pseudomorphic platinum on a single layer of MoS2 by rev-vdW-DF2 (remark: the same calculation in r2SCAN+rVV10 missed its lab check on wetting; the program warned about an electronic state) -> binding energy per atom of the first monolayer against free atoms (positive if bound) 4.09 eV
gas-phase dissociative ionization e⁻ + Ta(NtBu)F3 → Ta(NtBu)F2⁺ + F + 2 e⁻ by PBE0-D3(BJ)//ωB97X-D3(BJ) (remark: not checked against measurements) -> thermochemical threshold energy at 0 K 14.18 eV
monoclinic hafnium oxide, complex of La substituting for Hf and H in an interstitial position, spin state with total moment 2 μB for defect charge +2 and 1 μB for defect charge +1 by HISS (remark: the same atoms are lower as another defect; the host also self-traps holes; such values missed their lab check) -> vertical photoionization energy (hole release from charge +2) 2.27 eV
rock salt-type Al0.67Sc0.33N:Ca,Hf (2.08% Ca, 2.08% Hf, relative to all cations), fully relaxed, single Al30Sc16HfCaN48 SQS by HSE06 on r2SCAN+rVV10 geometries (remark: not checked against measurements) -> highest filled level relative to the wurtzite phase's (aligned at the anions) 1.21 eV, lowest empty level relative to the wurtzite phase's (aligned at the anions) -1.13 eV
aqueous [MoCl3(OH)(H2O)2], octahedral, triplet by B3LYP-D4/C-PCM with no outer waters -> O-H bond length of the most positive H 0.973 Å, zero-point energy 173.3 kJ/mol, coordination number of Mo 6
Ru (0001), bare, (cyclopentadienyl)trimethoxohafnium adsorbed on a full inhibitor layer of bis(dimethylamino)dimethylsilane (bound by SiMe2(NMe2)2 → SiC6H17N2* + ½ H2; 1.9 per nm²), 1.57 nm² periodic slab model by rev-vdW-DF2//r2SCAN+rVV10 (remark: not checked against measurements) -> molecular adsorption energy (negative if bound) -0.61 eV
gaseous CClI, name: chloroiodomethylene by CCSD(T)//ωB97X-D3(BJ) (remark: not checked against measurements) -> vertical electron affinity 1.55 eV, adiabatic electron affinity 1.93 eV, anion vertical detachment energy 2.12 eV
alpha-molybdenum(II) chloride by r2SCAN+rVV10//rev-vdW-DF2 (remark: not checked against measurements) -> formation energy -1.20 eV/atom; vs expt.: formation enthalpy -67.4 kcal/mol (298 K)
Pd(111)/wz-Al0.67Sc0.33N(0001)/Pd(111) heterostructure under short-circuit conditions, 8 cation planes thick, ordered alloy with zigzag chains of the rarer cation, fcc Pd strained to fit the film, abrupt single-domain model, at the interface that the polarization points away from by r2SCAN+rVV10 (remark: not checked against measurements) -> areal density of contacts from the film's Al to the electrode's Pd 21.7 per nm², shortest length of contacts from the film's Al to the electrode's Pd 2.97 Å, mean length of contacts from the film's Al to the electrode's Pd 3.00 Å
amorphous InGaZnO4 cooled from the melt at 3 K/ps, O atom (bonded to 1 In and 3 Zn; 3.18 Å from the defect) at interstitial H (charge +1; as a hydroxyl; nearest metals Zn at 2.3 Å, In at 2.7 Å, In at 2.7 Å, In at 2.8 Å and Zn at 3.0 Å) by DFT-r2SCAN (remark: such values missed their lab check; a learned potential made the glass) -> quadrupole coupling C_Q of ¹⁷O -2.61 MHz, field-gradient asymmetry η 0.57
monoclinic (P21/c) HfO2 with La on 6.25% of the cation sites, Gd on 6.25% of the cation sites and compensating vacancies on 3.12% of the O sites, stress-free, one quasi-random Hf28La2Gd2O62 cell by r2SCAN+rVV10 (remark: not checked against measurements) -> Hill bulk modulus 172 GPa, Hill shear modulus 90 GPa
S-doped InAs (F-43m, 5.6×10²⁰ cm⁻³, 3.12% of As sites substituted), ordered neutral dopants, r2SCAN+rVV10 lattice parameters of the pristine host, spin-orbit coupling neglected by LAK on r2SCAN geometries (remark: not checked against measurements) -> number of free electrons per dopant 1